antifluorite Rb2O
functional: diffusion Monte Carlo on cohesion (with LDA's fixed nodes)
cohesive energy by diffusion Monte Carlo: 2.549 eV per atom
experimental value: cohesive energy = 2.569 eV per atom (cubic, 0 K)

Na2SiO3 (Cmc21, #36)
functional: diffusion Monte Carlo on cohesion (with LDA's fixed nodes)
cohesive energy by diffusion Monte Carlo: 5.15 eV per atom